Computed values

Task: estimate the r²SCAN+rVV10 result for the reaction Si-O + HCl → Si-Cl + H-O of one molecule with one Si-O bond in MgSiO3 in the amorphous state (at one 1.63 Å bond picked for a low transition state, with the attacked Si bonded to 4 O, and the leaving O to 1 Si and 2 Mg at angles of 113° and 127° to the bond, before the molecule comes) (remark: a learned potential made the glass).
Answer: net charge on the attacked Si by Bader partitioning 3.22 e and net Bader charge on the departing O -1.63 e

Q: What does r²SCAN+rVV10 give for the reaction Si-O + CH3OH → Si-OCH3 + H-O of one molecule with one Si-O bond in Zn2SiO4 in the amorphous state (final state for a typical Si–O bond (1.62 Å), Si coordinated by 4 O, leaving O coordinated by 1 Si and 2 Zn, angles to the bond 120° and 141°) (remark: a learned potential made the glass; other bonds change too)?
A: The net charge on the attacked Si by Bader partitioning is 3.23 e, the net Bader charge on the departing O is -1.30 e, the q_Bader(O of the molecule) is -1.38 e and the net atomic charge of the transferred H from Bader analysis is 0.64 e.

Task: estimate the r²SCAN+rVV10 result for the reaction Si-N + HCl → Si-Cl + H-N of one molecule with one Si-N bond in Hf2Si2O5N2 in the amorphous state (at one 1.7 Å bond picked as typical, with the attacked Si bonded to 2 O and 2 N, and the leaving N to 3 Si at angles of 122° and 123° to the bond, before the molecule comes) (remark: a learned potential made the glass).
Answer: net charge on the attacked Si by Bader partitioning 3.18 e and net Bader charge on the departing N -2.33 e

Task: estimate the r²SCAN+rVV10 result for the reaction Si-O + HBr → Si-Br + H-O of one molecule with one Si-O bond in fluorosilicate glass (SiOF) with 7% F (modelled as Si36F8O68) (at one 1.62 Å bond picked as typical, with the attacked Si bonded to 4 O, and the leaving O to 2 Si at an angle of 150° to the bond, with the molecule beside it, before it reacts) (remark: the glass is a bond-switching model).
Answer: net charge on the attacked Si by Bader partitioning 3.28 e, net Bader charge on the departing O -1.64 e, q_Bader(Br of the molecule) -0.14 e and net atomic charge of the transferred H from Bader analysis 0.18 e

Task: estimate the r²SCAN+rVV10 result for the reaction Si-N + HBr → Si-Br + H-N of one molecule with one Si-N bond in amorphous SiOCN with 11% H (modelled as Si40O40N18C10H14) (at one 1.75 Å bond picked for a low transition state and for a low product, with the attacked Si bonded to 2 O and 2 N, and the leaving N to 3 Si at angles of 125° and 126° to the bond, in the product) (remark: the glass is a bond-switching model).
Answer: net charge on the attacked Si by Bader partitioning 3.10 e, net Bader charge on the departing N -1.98 e, q_Bader(Br of the molecule) -0.68 e and net atomic charge of the transferred H from Bader analysis 0.45 e

Q: What does r²SCAN+rVV10 give for the reaction Si-C + H2 → Si-H + H-C of one molecule with one Si-C bond in amorphous hydrogenated silicon carbonitride (a-SiCN:H) containing 21 at.% hydrogen (Si46N32C26H28 model) (at one 2.03 Å bond picked for a low transition state, with the attacked Si bonded to 2 N and 2 C, and the leaving C to 4 Si at angles of 112°, 121° and 131° to the bond, at the transition state) (remark: the glass is a bond-switching model; other bonds change too)?
A: The net charge on the attacked Si by Bader partitioning is 2.84 e, the net Bader charge on the departing C is -2.27 e, the net Bader charge on the reacting molecule's attacking H is -0.41 e and the net atomic charge of the transferred H from Bader analysis is 0.10 e.

Task: estimate the r²SCAN+rVV10 result for the reaction Si-H + HBr → Si-Br + H2 of one molecule with one Si-H bond in hydrogenated amorphous SiC with 42 atomic percent hydrogen (simulated as Si40C44H60) (at one 1.48 Å bond picked as typical, with the attacked Si bonded to 1 H and 3 C, and the leaving H to 1 Si, in the product) (remark: the glass is a bond-switching model).
Answer: net charge on the attacked Si by Bader partitioning 2.70 e and q_Bader(Br of the molecule) -0.67 e

Task: estimate the r²SCAN+rVV10 result for the reaction Si-O + CH3OH → Si-OCH3 + H-O of one molecule with one Si-O bond in La2Si2O7 in the amorphous state (molecule-free reference, representative r(Si–O) = 1.64 Å, attacked Si bonded to 4 O, leaving O to 1 Si and 2 La at 86° and 165° to the bond) (remark: a learned potential made the glass).
Answer: net charge on the attacked Si by Bader partitioning 3.21 e and net Bader charge on the departing O -1.55 e